{"compound": "Al8Te2Se3S3", "space_group": "Cm, #8", "system": "under biaxial strain of -1.5% in the (100) plane", "method": "r2SCAN+D3(BJ)", "cell parameter a [Å]": 16.81, "cell parameter along the b axis [Å]": 3.707, "lattice parameter c [Å]": 12.78, "crystal density [g/cc]": 3.369, "⟨dNN⟩ [Å]": 2.408, "minimum first-shell coordination distance d_min of Al [Å]": 2.330}
{"compound": "Cu3SbSe4", "space_group": "I-42m", "system": "+1.5% shear strain between [110] and [001]", "method": "PBE", "DOS near EF (about ±0.2 eV) [states/eV per atom]": 0.370, "energy difference ΔE with respect to the unstrained lattice [meV atom⁻¹]": 0.471, "τ_shear [GPa]": 0.420}